[r²SCAN] Ruddlesden-Popper Sr₃Fe₂O₇, (103) surface plane, outermost layer O, subsurface a half-occupied layer of Sr and FeO: outward shift δz of outer O atoms with respect to mid-slab = -0.24 angstrom
[r²SCAN] MgHgO2 (R-3m), (11-20) surface, ending in MgHgO2 over MgHgO2: outward shift δz of outer Mg atoms with respect to mid-slab = -0.29 angstrom, outward shift δz of outer Hg atoms with respect to mid-slab = 0.12 angstrom, outward shift δz of outer O atoms with respect to mid-slab = 0.01 angstrom
[r²SCAN] Ir₃Ge (I4/mcm), (101) surface plane, outermost layer Ir, subsurface IrGe: outward shift δz of outer Ir atoms with respect to mid-slab = -0.20 angstrom
[r²SCAN] GdRu₂Ge₂ (I4/mmm), (001) surface plane, outermost layer a half-occupied layer of Gd, subsurface Ge: outward shift δz of outer Gd atoms with respect to mid-slab = -0.54 angstrom
[r²SCAN] LiSiB₆ (Cmce), (110) surface plane, outermost layer B, subsurface B and LiSiB₄: outward shift δz of outer B atoms with respect to mid-slab = -0.05 angstrom
[r²SCAN] NiBi₂ (C2/m), (100) surface plane, outermost layer Bi, subsurface Bi and Ni: outward shift δz of outer Bi atoms with respect to mid-slab = -0.10 angstrom
[r2SCAN+U] Sr₂CoTaO₆ (Fm3̄m), (110) surface plane, outermost layer a half-occupied layer of O, subsurface Sr₂CoTaO₂: outward shift δz of outer O atoms with respect to mid-slab = -0.29 angstrom
[r2SCAN+rVV10] La₃BiSe₆ (Cmc2₁), (110) surface plane, outermost layer Se, subsurface La: outward shift δz of outer Se atoms with respect to mid-slab = 0.11 angstrom
[r2SCAN+U+rVV10] CdI2-type VI2 (P-3m1), (10-13) surface, ending in I over I, V and I: outward shift δz of outer I atoms with respect to mid-slab = -0.25 angstrom
[r²SCAN] BaPtF₆ (R3̄m), (112̄0) surface plane, outermost layer 2 F, subsurface BaPtF₂: outward shift δz of outer F atoms with respect to mid-slab = 0.01 angstrom
[r2SCAN+rVV10] MgCl₂·H₂O (Pnma), (100) surface plane, outermost layer Cl, subsurface H: outward shift δz of outer Cl atoms with respect to mid-slab = 0.18 angstrom
[r²SCAN] β-TiIr (Pm3̄m), (110) surface plane, outermost layer TiIr, subsurface TiIr: outward shift δz of outer Ti atoms with respect to mid-slab = 0.10 angstrom, outward shift δz of outer Ir atoms with respect to mid-slab = -0.20 angstrom